DFT results

## diffusion of the pair of substitutional Al and a vacancy on Ti sites along the (131) twin boundary in C54 TiSi2, lattice parameters labelled so that a < b < c
RPBE results
remark: not checked against measurements
segregation energy relative to the same defect in bulk TiSi2 (negative = favourable): -1.52 eV

## diffusion of the interstitial H along the coincidence interface of C54 TiSi2(001) with N-terminated wurtzite AlN(000-1), coincidence cell of 4:9 surface cells, in-plane misorientation 0.1°, AlN slab strained by 2.5% and 1.9%, a axis shortest and c axis longest
PBEsol results
remark: the same calculation in r2SCAN missed its lab check; an idealized interface; some host atoms leave their sites in the lowest form
segregation energy relative to the same defect in bulk TiSi2 (negative = favourable): -0.77 eV